DFT results

CuAgAl2O4 (P2/m) / r2SCAN / mixing enthalpy with respect to R-3m CuAlO2 and R-3m AgAlO2 16.31 meV per atom